DFT-HSE06 predicts that Ag25Ge2 (No. 166) (far pair) (remark: doubtful) has a density of states within about 0.4 eV of the Fermi level of 0.195 states/eV per atom.

DFT-PBEsol predicts that Hf3Zr3RhSb2 (No. 157) has a density of states within about 0.4 eV of the Fermi level of 0.742 states/eV per atom.

DFT-HSE06 predicts that a Ge atom occupying a Sn lattice site (Ge_Sn) in SrAuZn2Sn (No. 107) (11.1% Ge) has a density of states within about 0.4 eV of the Fermi level of 0.300 states/eV per atom.

DFT-r2SCAN predicts that Sr2Cu6As5 (No. 139) has a density of states within about 0.4 eV of the Fermi level of 0.280 states/eV per atom.

DFT-PBEsol gives a La atom occupying a Gd lattice site (La_Gd) in C15 GdNi2 (1 in 8) a density of states within about 0.4 eV of the Fermi level of 0.682 states/eV per atom, a spin polarisation near the Fermi level of -4.52 %, a net spin moment of the cell of 49.56 μB and a largest spin moment on one atom of 6.990 μB.

DFT-PBEsol gives a Sr atom occupying a La lattice site (Sr_La) in MgLaRhGe2 (No. 119) (1 in 5) a density of states within about 0.4 eV of the Fermi level of 0.549 states/eV per atom.

WC predicts that Ba2CaBiO6 (No. 148) has a density of states within about 0.4 eV of the Fermi level of 0.844 states/eV per atom.

TM gives LaIrCoP2 (No. 119) a density of states within about 0.4 eV of the Fermi level of 0.642 states/eV per atom.

HSE03 gives 4H(b)-TaSe2 a density of states within about 0.4 eV of the Fermi level of 0.468 states/eV per atom.

OFR2 gives a neutral Mg-on-Ga antisite (Mg_Ga) in MgPdGa (No. 187) (36-atom cell) a density of states within about 0.4 eV of the Fermi level of 0.316 states/eV per atom.

MS0 predicts that Fe7Co (No. 123) has a density of states within about 0.4 eV of the Fermi level of 0.607 states/eV per atom, a spin polarisation near the Fermi level of 35.22 % and a largest spin moment on one atom of 2.569 μB.

r2SCAN+D3(BJ)-ATM+SOC gives a Cu atom occupying an In lattice site (Cu_In) in Pd3In (No. 221) (25% Cu) a density of states within about 0.4 eV of the Fermi level of 0.794 states/eV per atom.